With DFT-PBE, we obtain for the zinc manganese selenide ZnMn2Se4 in Fd-3m, #227 ((001)-plane biaxial strain: +2.4%) an average DOS within approximately ±0.4 eV of the Fermi level of 0.423 states/eV per atom, a spin polarization near EF of 65.11 %, a highest spin moment of any atom of 3.784 μ_B, a strain energy Es of 3.622 meV atom⁻¹ and an average in-plane normal stress (+ tensile, − compressive) of 1.193 GPa.